Simulation summary

c(4×4)β reconstruction of clean GaAs(001), neutral Cd atom on Ga's site, A = 1.28 nm² per surface cell by HSE06-D3(BJ)//r²SCAN+rVV10 (remark: r2SCAN+rVV10 missed its lab check; its electronic state is in doubt; may include the trapping of the dopant's carrier) → seventh-layer segregation energy relative to the ninth atomic layer (negative if favorable) -0.06 eV